First-principles data

Ta<sub>3</sub>Nb<sub>2</sub>VC<sub>6</sub> (No. 12), Va<sub>C</sub><sup>0</sup> (site 2 of 2), 36-atom simulation cell | DFT-r2SCAN | mean outward shift of the defect site's first shell of neighbours: 0.109 Å | largest shift of a host atom: 0.198 Å
Co<sub>3</sub>Ni<sub>3</sub>Cu<sub>10</sub> (No. 65) | PET-OMat-S (machine-learned potential) | shear modulus (Hill average): 57.82 GPa | Young's modulus (Hill average): 154.8 GPa | highest zone-centre vibration of the computed cell: 267.8 cm⁻¹ | energy of mixing from Ni3Cu5 and Co3Cu5 in the Fmmm structure: 28.81 meV/atom | Poisson's ratio (Hill average): 0.338 | longitudinal speed of sound in a polycrystal: 5.137 km/s
Ti<sub>3</sub>Co (No. 44) | DFT-PBEsol | formation energy: -0.18 eV per atom
IrPd<sub>5</sub>(11-20) surface (No. 187), film thickness 4.1 Å | DFT-HSE06 | work function: 4.68 eV
Ga3AlP3As (Pmm2), (100) surface, 9.7 Å film | SCAN+rVV10 | ionization potential: 5.53 eV
GaP (No. 136) | HSE12s | computed smallest direct gap: 2.091 eV [experimental value: GaP (F-43m): smallest direct gap = 2.74 eV (approximate)]
Ca<sub>3</sub>Cu<sub>2</sub>O<sub>5</sub>(010) surface (No. 71), film thickness 3.8 Å | WC | electron affinity: 3.89 eV
V<sub>2</sub>Mo, (110) surface slab, roughly 11 Å in thickness, outermost V sites occupied by Si | DFT-r2SCAN | density of states within about 0.2 eV of the Fermi level: 0.687 states/eV per atom
Sr<sub>6</sub>RhSb<sub>2</sub>(10-10) surface (No. 189), film thickness 22.5 Å | DFT-r2SCAN | density of states within about 0.2 eV of the Fermi level: 0.572 states/eV per atom
CaRhN(110) surface (No. 123), film thickness 12.6 Å | N12 (remark: doubtful: it includes the strain energy of another functional's geometry) | surface energy: 0.76 J/m²
Sc3InO2 (Pmmn), Cd substituting for In, 1 in 4 | DFT-HSE06 | substitution energy: 0.42 eV
H<sub>2</sub>CuSeO<sub>5</sub> (No. 2), Va<sub>O</sub><sup>0</sup> (site 5 of 5), 36-atom simulation cell | DFT-HSE06 (remark: doubtful) | computed widest gap near the Fermi level: 2.969 eV